r2SCAN+rVV10 run on (2×1)-reconstructed Si(100) surface with one Si–OH and one Si–H per dimer, all Si–OH on the same side of the row, N atom (in a molecule with no bond to the surface; bonded to 2 C and Si; accepting an H bond from O) of intact adsorbed SiMe3(NMe2), adsorbed at an areal density of 0.85/nm² finished: N-C bond distance = 1.46 Å, N-Si bond distance = 1.77 Å, acceptor···H separation in the H bond accepted from O–H = 1.60 Å, height above the topmost non-hydrogen atom of the adsorbate-free surface = 2.3 Å
r2SCAN+rVV10 run on α-cristobalite SiO2(101) surface with 4.9 single silanol groups per nm², N atom (in C6H19HfN4; bonded to 2 C and Hf; one of 2 alike) of the adsorbed product of the step O-Hf(NEtMe)3* + N2H4 → O-Hf(NEtMe)2(NHNH2)* + HNEtMe (earlier: Hf(NEtMe)4 binds at O-H and loses NEtMe as HNEtMe), adsorbed at an areal density of 0.61/nm² (remark: the product may have lower forms) finished: N-C bond distance = 1.45 Å, N-Hf bond distance = 2.03 Å, height above the topmost non-hydrogen atom of the adsorbate-free surface = 2.3 Å
r2SCAN+rVV10 run on 4H-SiC(0001) surface with one OH bonded to each topmost Si atom, N atom (in C6H18HfN3; bonded to 2 C and Hf; accepting an H bond from O; one of 3 alike) of the adsorbed product of the step O-H* + Hf(NMe2)4 → O-Hf(NMe2)3* + HNMe2, adsorbed at an areal density of 1.02/nm² (remark: an idealized termination; the product may have lower forms) finished: N-C bond distance = 1.45 Å, N-Hf bond distance = 2.07 Å, acceptor···H separation in the H bond accepted from O–H = 2.16 Å, height above the topmost non-hydrogen atom of the adsorbate-free surface = 2.5 Å
r2SCAN+rVV10 run on O-precovered Ru(0001) (0.25 ML, hcp sites, 2×2), N atom (bonded to 2 C and Si) of intact adsorbed SiMe3(NEt2), adsorbed at an areal density of 0.99/nm² finished: N-C bond distance = 1.46 Å, N-Si bond distance = 1.74 Å, height above the topmost non-hydrogen atom of the adsorbate-free surface = 2.4 Å